DFT results

r²SCAN+rVV10 gives Sn2Mo3O8 [R3m] a bulk modulus B of 52 GPa.

DFT (r2SCAN) gives ScIr3Al2 [P-3m1] a bulk modulus B of 223 GPa.

DFT (r2SCAN) predicts that ScMgAu [P-62m] has a bulk modulus B of 86 GPa.

DFT-PBE gives PtAuZn2 [I4/mmm] a bulk modulus B of 147 GPa.

r²SCAN+rVV10 predicts that Th3Pt3Sb4 [I-43d] has a bulk modulus B of 126 GPa.

DFT (r2SCAN) predicts that Cu2S [P-1] has a bulk modulus B of 54 GPa.

DFT (r2SCAN) predicts that Mn2PdRhTe2 [P-4m2] has a bulk modulus B of 102 GPa.

DFT-PBE gives Ho3Pd4Ge4 [Immm] a bulk modulus B of 114 GPa.